DFT results

## Cl diffusion along the coincidence interface of Cu(111) with N-terminated WC-type TaN(0001), matched at 4:3 surface cells, rotated by 30°, TaN strained by -0.6% and -0.6%
DFT-r2SCAN results
remark: this method missed its lab check; an idealized interface
excess energy of Cl on a substitutional site over the most favorable Cl configuration there: 0.16 eV
energy of the Cl_Cu–v_Cu pair above the most favourable Cl configuration there: 0.00 eV

## Cl diffusion along the coincidence interface of Ir(111) with two sheets of graphene, matched at 13:16 surface cells, rotated by 13.9°, graphene strained by -0.5% and -0.5%
rev-vdW-DF2 results
remark: the same calculation in r2SCAN missed its lab check; an idealized interface
excess energy of Cl on a substitutional site over the most favorable Cl configuration there: 0.51 eV
energy of the Cl_Ir–v_Ir pair above the most favourable Cl configuration there: 1.19 eV
energy difference between the Cl interstitial or interstitialcy and the most stable state of Cl there: 0.00 eV

## Cl diffusion along the symmetric tilt grain boundary of hcp Ru with boundary plane (11-22) and tilt axis [1-100]
RPBE results
remark: the same calculation in r2SCAN missed its lab check
excess energy of Cl on a substitutional site over the most favorable Cl configuration there: 0.00 eV
energy of the Cl_Ru–v_Ru pair above the most favourable Cl configuration there: 0.96 eV
energy difference between the Cl interstitial or interstitialcy and the most stable state of Cl there: 1.54 eV